First-principles data

Q: What does HSE06 hybrid DFT give for the complex formed by interstitial Li and Mg incorporated on the Hf sublattice in monoclinic HfO2 (P21/c) (charge 0, spin 1/2, about C1 symmetry, nucleus: O with 1 Li at 2.01 Å, 2 Hf at 2.03 to 2.13 Å and 1 Mg at 2.07 Å, 2.68 Å from the atom with the most spin) (remark: this charge is never the stable one; the sign means little, as η is near 1)?
A: The CQ(¹⁷O) is -0.90 MHz and the EFG asymmetry (Vxx − Vyy)/Vzz is 0.94.

Q: What does r²SCAN on HSE06 geometries give for the complex formed by a vacancy on the Mg sublattice and F incorporated on the O sublattice in MgO (Fm-3m) (charge 0, spin 1/2, about C4v symmetry, nucleus: O with 5 Mg at 2.14 to 2.23 Å, with the most spin) (remark: HSE06, which gave the structure, may spread the hole too far)?
A: The CQ(¹⁷O) is -11.1 MHz and the spin density integrated over the atom's Voronoi cell is 0.608 electrons.

Task: estimate the r²SCAN on HSE06 geometries result for the complex formed by Ta incorporated on the Hf sublattice and C incorporated on the O sublattice in HfZrO4 (Pc) (polar orthorhombic phase, Hf and Zr in alternate (001) planes, charge 0, spin 1/2, on the O site with 2 Hf and 1 Zr at a mean 2.11 Å, about C1 symmetry, nucleus: O with 1 Hf at 2.05 Å, 1 Ta at 2.11 Å and 1 Zr at 2.19 Å, 2.69 Å from the atom with the most spin) (remark: this charge is never the stable one).
Answer: CQ(¹⁷O) 1.92 MHz and spin density integrated over the atom's Voronoi cell 0.043 electrons

Task: estimate the r²SCAN on HSE06 geometries result for the complex formed by Ge incorporated on the Al sublattice and C incorporated on the Al sublattice in alpha-Al2O3 (R-3c) (charge +1, spin 1/2, about C3 symmetry, nucleus: O with 1 C at 1.39 Å and 3 Al at 1.97 to 2.16 Å, 1.39 Å from the atom with the most spin, mean of 3 alike).
Answer: CQ(¹⁷O) -9.08 MHz and spin density integrated over the atom's Voronoi cell 0.064 electrons